r2SCAN+rVV10 gives an isolated W adatom on Cu(100) with 25% Co in the top layer (remark: not checked against measurements; the adatom is metastable, as it's lower once it enters or rearranges the surface; probably depends on the cell's size; functionals disagree on its spin; the added element's arrangement is assumed) a barrier for exchange with a surface atom of 0.601 eV. PBEsol predicts that an isolated Mo adatom on Ta(110) with 25% Ge in the top layer (remark: not checked against measurements; the adatom is metastable, as it's lower once it enters or rearranges the surface; it may sink or react before it hops; the clean slab's structure differs between functionals; the added element's arrangement is assumed) has a barrier for exchange with a surface atom of 0.611 eV. PBEsol predicts that an isolated Co adatom on Al(111) with 25% Ru in the top layer (remark: not checked against measurements; a lower site may have been missed; the adatom is metastable, as it's lower once it enters or rearranges the surface; functionals disagree on its spin; the added element's arrangement is assumed) has a barrier for exchange with a surface atom of 0.248 eV.